Si(111), with one OH on each top Si atom, reaction O-H* + InMe3 → O-InMe2* + CH4 (first ligand exchange), 1.15 nm² cell / r²SCAN+rVV10 / zero-point correction to the activation barrier (from the adsorbed state): -0.10 eV / zero-point correction to the transition-state energy (relative to the separated reactants): -0.03 eV / zero-point correction to the adsorption energy before reaction: 0.06 eV / zero-point correction to the reaction energy (from the separated reactants to the separated products): 0.06 eV
α-cristobalite SiO2(101) with a single-silanol density of 4.9 nm⁻², reaction O-AlH2(NEtMe2)* + NH3 → O-AlH(NH2)(NEtMe2)* + H2 (co-reactant's ligand exchange; following O-H* + AlH3(NEtMe2) → O-AlH2(NEtMe2)* + H2; the grafted Al is bonded to one O of the surface), cell area 1.63 nm² / r²SCAN+rVV10 / zero-point correction to the activation barrier (from the adsorbed state): -0.05 eV / zero-point correction to the transition-state energy (relative to the separated reactants): 0.07 eV / zero-point correction to the adsorption energy before reaction: 0.12 eV / zero-point correction to the reaction energy (from the separated reactants to the separated products): -0.16 eV
otherwise unpassivated GaSb(110) surface, reaction Ga(C2H5)2* → GaC2H5* + H* + C2H4(g) (β-hydride elimination; the group's β H atom goes to a surface Ga atom that is three or more bonds from its site) at two bonded surface atoms (Ga-H and Sb-Ga(C2H5)2), 1.58 nm² supercell / r²SCAN+rVV10 / zero-point correction to the activation barrier: -0.17 eV / zero-point correction to the reaction energy (to the separated products): -0.21 eV
hydroxylated monoclinic HfO2(-111), with 2.3 terminal OH and 2.3 bridging OH per nm², reaction O-H* + Cu(hfac)(vtms) → O-Cu(vtms)* + Hhfac (first ligand exchange; vtms = vinyltrimethylsilane), 1.31 nm² cell / r²SCAN+rVV10 (remark: other bonds change too) / zero-point correction to the activation barrier (from the adsorbed state): -0.06 eV
pristine Nb(110) surface, reaction AlMe3 → AlMe2* + Me* (dissociative adsorption), 1.23 nm² supercell / r²SCAN+rVV10 / zero-point correction to the activation barrier (from the adsorbed state): -0.02 eV / zero-point correction to the transition-state energy (relative to the separated reactants): -0.16 eV / zero-point correction to the adsorption energy before reaction: -0.13 eV / zero-point correction to the reaction energy (from the separated reactants to the product): -0.09 eV
bare rutile SnO2(110), etch step CF4(g) → CF3 (on 1 O) + F (on 1 Sn) (CF4 breaking its C-F bond), 1.29 nm² cell / r²SCAN+rVV10 (remark: sensitive to the slab's thickness) / zero-point correction to the activation barrier (from the adsorbed state): -0.03 eV / zero-point correction to the transition-state energy (relative to the separated reactants): -0.01 eV / zero-point correction to the adsorption energy before reaction: 0.02 eV / zero-point correction to the reaction energy (from the separated reactants to the product): 0.02 eV
otherwise H-passivated 4H-SiC(0001) surface with bilayer-high steps, reaction C3H8(g) → CH(CH3)2* + H* (dissociative adsorption) at two neighbouring atoms of a step's edge (bare C and bare C), 2.62 nm² supercell / r²SCAN+rVV10 (remark: the saddle covers only part of the step) / zero-point correction to the activation barrier (from the adsorbed state): -0.17 eV / zero-point correction to the transition-state energy (relative to the separated reactants): -0.18 eV
otherwise H-covered AlN(0001) surface, reaction H2O(g) + C2H5* → OH* + C2H6(g) (exchange with a surface group; the molecule's H atom bonds to the surface group's C atom, and the rest of the molecule stays on the surface) at a surface Al atom, H on three top atoms in four, a neighbouring Al bears H, 1.00 nm² cell / r²SCAN+rVV10 (remark: the surface rearranged as it relaxed) / zero-point correction to the activation barrier (from the adsorbed state): -0.10 eV / zero-point correction to the transition-state energy (relative to the separated reactants): 0.00 eV / zero-point correction to the adsorption energy before reaction: 0.11 eV / zero-point correction to the reaction energy (from the separated reactants to the separated products): 0.10 eV
CaF2 surface with (111) orientation, ligand transfer F* + Hacac → acac* + HF, which hands acac to a top Ca atom (originally bonded to 7 F), 1.52 nm² supercell / r²SCAN+rVV10 / zero-point correction to the activation barrier (from the adsorbed state): -0.08 eV / zero-point correction to the transition-state energy (relative to the separated reactants): -0.03 eV / zero-point correction to the adsorption energy before reaction: 0.05 eV / zero-point correction to the reaction energy (from the separated reactants to the separated products): -0.07 eV
β-Si3N4(0001) functionalized with 6.0 NH2 and 6.0 NH per square nanometer, reaction N-H* + ScCp3 → N-Sc(C5H5)2* + CpH (first ligand exchange), cell area 1.50 nm² / r²SCAN+rVV10 / zero-point correction to the activation barrier (from the adsorbed state): -0.13 eV / zero-point correction to the transition-state energy (relative to the separated reactants): -0.14 eV / zero-point correction to the reaction energy (from the separated reactants to the separated products): -0.07 eV
bare (110)-oriented In0.5Ga0.5As substrate, etch step *Ga + *AsH2 + HCl(g) → *Ga-Cl + AsH3(g) (HCl turning AsH2 into AsH3, with its Cl going to Ga; once the site has reacted with 2 HCl), cell area 1.46 nm² / r²SCAN+rVV10 (remark: the alloy is an ordered stand-in) / zero-point correction to the activation barrier (from the adsorbed state): -0.05 eV / zero-point correction to the transition-state energy (relative to the separated reactants): -0.04 eV / zero-point correction to the adsorption energy before reaction: 0.01 eV / zero-point correction to the reaction energy (from the separated reactants to the separated products): 0.00 eV
bare Pt(111), reaction Et* → CH2=CH2* + H* (ligand's decomposition on a metal; following C2H6 → Et* + H), 1.07 nm² cell / r²SCAN+rVV10 (remark: its electronic state is in doubt) / zero-point correction to the activation barrier: -0.13 eV / zero-point correction to the reaction energy: -0.14 eV
anatase TiO2(101) without adsorbates, reaction NH3 → NH2* + H* (dissociative adsorption), cell area 1.16 nm² / r²SCAN+rVV10 / zero-point correction to the activation barrier (from the adsorbed state): -0.12 eV / zero-point correction to the transition-state energy (relative to the separated reactants): -0.02 eV / zero-point correction to the adsorption energy before reaction: 0.10 eV / zero-point correction to the reaction energy (from the separated reactants to the product): 0.00 eV
hydroxylated monoclinic ZrO2(-111), with 4.5 bridging OH per nm², reaction O-H* + Sn(NMe2)4 → O-Sn(NMe2)3* + HNMe2 (first ligand exchange), 1.33 nm² cell / r²SCAN+rVV10 / zero-point correction to the activation barrier (from the adsorbed state): -0.09 eV / zero-point correction to the transition-state energy (relative to the separated reactants): -0.06 eV / zero-point correction to the reaction energy (from the separated reactants to the separated products): 0.02 eV
CoCl2(10-14) + 1 CoCl2 unit, ligand transfer Cl* + H(Me2amd) → Me2amd* + HCl (Me2amd = N,N'-dimethylacetamidinate), which hands Me2amd to the added Co atom (originally bonded to 4 Cl), 1.49 nm² supercell / r²SCAN+rVV10 / zero-point correction to the activation barrier (from the adsorbed state): -0.19 eV / zero-point correction to the transition-state energy (relative to the separated reactants): -0.10 eV / zero-point correction to the adsorption energy before reaction: 0.09 eV / zero-point correction to the reaction energy (from the separated reactants to the separated products): -0.12 eV
H-covered Ge(001)-2×1, reaction AsH3(g) + H* → AsH2* + H2(g) (exchange with a surface group; the two bonds swap partners) at a surface Ge atom, 2.56 nm² cell / r²SCAN+rVV10 / zero-point correction to the activation barrier (from the adsorbed state): -0.06 eV / zero-point correction to the transition-state energy (relative to the separated reactants): -0.03 eV / zero-point correction to the adsorption energy before reaction: 0.03 eV / zero-point correction to the reaction energy (from the separated reactants to the separated products): -0.09 eV